## bare (100) face of TiN, reaction WF6 → WF6* (between the inhibitors) at a full inhibitor layer of aniline (bound by aniline → C6H6N* + ½ H2; 4.5 per nm²), less one molecule per cell,, 1.78 nm² cell
r2SCAN+rVV10 results
remark: not checked against measurements; the top may be a constrained point on the way into the layer
transition-state energy (relative to the separated reactants): -0.53 eV

## alpha-quartz silicon dioxide (P3_221), interstitial N atom, charge 0, spin 1/2, about C1 symmetry, nucleus: O with 1 N at 1.31 Å, part of the defect and with the most spin
hybrid DFT (HSE06) results
net p spin on the atom (in its PAW sphere): 0.481 electrons

## Σ25 (710)[001] symmetric tilt grain boundary in fcc Cu
DFT (r2SCAN) results
remark: this method missed its lab check; a lower structure may exist
grain boundary energy: 0.835 J/m²
excess volume per area: 0.14 Å

## SiBr2I2(a) → SiBr2I(a) + I(a) on the Si-terminated (112) face of the tetragonal polymorph of MoSi2
r2SCAN+rVV10//rev-vdW-DF2 results
remark: not checked against measurements; an adsorbate has partly split
reaction energy (each species adsorbed separately): -0.76 eV